Computed values

Calculations on the reactant complex of the gas-phase silylation ReCl5 + SiH2Cl2 → Re(SiHCl2)Cl4 + HCl (triplet) with PW6B95-D3(BJ)//ωB97X-D3(BJ) (ωB97X-V for some structures) (remark: not checked against measurements; strong spin-orbit coupling is left out) yield a relative enthalpy at 298 K (vs. separated reactants) of -15.0 kJ/mol.
Calculations on the reactant complex of the gas-phase protolysis Ta((CH3)3CN)(N(CH3)2)3 + HCOOH → Ta((CH3)3CN)(N(CH3)2)2(HCOO) + HN(CH3)2 (singlet) with r2SCAN-D4//ωB97X-D3(BJ) (remark: not checked against measurements) yield a relative enthalpy at 298 K (vs. separated reactants) of -49.5 kJ/mol.
With PW6B95-D3(BJ)//ωB97X-D3(BJ), we obtain for the reactant complex of the gas-phase protolysis MoH2(EtCp)2 + HCOOH → MoH(EtCp)2(HCOO) + H2 (spin multiplicity 1) (remark: not checked against measurements) a relative enthalpy at 298 K (vs. separated reactants) of -38.2 kJ/mol.
With PW6B95-D3(BJ)//ωB97X-D3(BJ), we obtain for the precursor complex for gas-phase protolysis, WOCl4 + CH3C(O)OH → WO(CH3C(O)O)Cl3 + HCl (spin multiplicity 1) (remark: not checked against measurements) a relative enthalpy at 298 K (vs. separated reactants) of -74.8 kJ/mol.
With PW6B95-D3(BJ)//ωB97X-D3(BJ), we obtain for an intermediate of the gas-phase ligand exchange MgCp2 + AlH3 → MgHCp + AlH2Cp (singlet, with both the old and the new bonds) (remark: not checked against measurements) a relative enthalpy at 298 K (vs. separated reactants) of -88.9 kJ/mol.
With r2SCAN-D4//ωB97X-D3(BJ), we obtain for an intermediate of the gas-phase reaction Hf(CH3O)3Cp + cyclo[NHSiH2NHSiH2] → Hf(NHSiH2NHSiH2OCH3)(CH3O)2Cp (singlet, with both the old and the new bonds, off the path; second reactant: a molecular model of a silazane ring of two Si; surface modeled: silicon nitride) (remark: not checked against measurements; a structure keeps a stray imaginary mode) a relative enthalpy at 298 K (vs. separated reactants) of -85.8 kJ/mol.
With PBE0-D3(BJ)//ωB97X-D3(BJ), we obtain for an intermediate of the gas-phase ligand exchange Rh(hfac)(CO)2 + AlCl3 → RhCl(CO)2 + Al(hfac)Cl2 (singlet, with both the old and the new bonds; hfac: hexafluoroacetylacetonate) (remark: not checked against measurements) a relative enthalpy at 298 K (vs. separated reactants) of -104.0 kJ/mol.
With ωB97M-V//ωB97X-D3(BJ), we obtain for the reactant complex of the gas-phase ligand exchange Al(CH3CH(CH3)O)(CH3)2 + SiCl(CH3)3 → Al(CH3CH(CH3)O)(CH3)Cl + Si(CH3)4 (spin multiplicity 1) (remark: not checked against measurements) a relative enthalpy at 298 K (vs. separated reactants) of -38.7 kJ/mol.
Calculations on an intermediate of the gas-phase ligand exchange Co(Me-amd)2 + AlH3 → CoH(Me-amd) + AlH2(Me-amd) (quartet, with both the old and the new bonds; Me-amd: N,N'-dimethylacetamidinate) with PBE0-D3(BJ)//ωB97X-D3(BJ) (remark: not checked against measurements) yield a relative enthalpy at 298 K (vs. separated reactants) of -224.3 kJ/mol.
Calculations on the reactant complex of the gas-phase protolysis IrF6 + CH3C(O)OH → Ir(CH3C(O)O)F5 + HF (quartet) with ωB97M-V//ωB97X-D3(BJ) (remark: not checked against measurements; strong spin-orbit coupling is left out) yield a relative enthalpy at 298 K (vs. separated reactants) of -5.0 kJ/mol.
With PBE0-D3(BJ)//ωB97X-D3(BJ), we obtain for the exit-channel complex of the gas-phase WH3(O)F + AlH3 → WH4(O) + AlH2F ligand exchange (spin multiplicity 1) (remark: not checked against measurements) a relative enthalpy at 298 K (vs. separated reactants) of -184.2 kJ/mol.
Calculations on the exit-channel complex of the gas-phase WH(CH3)5 + BH3 → WH2(CH3)4 + BH2CH3 ligand exchange (spin multiplicity 1) with ωB97M-V//ωB97X-D3(BJ) (remark: not checked against measurements) yield a relative enthalpy at 298 K (vs. separated reactants) of -154.5 kJ/mol.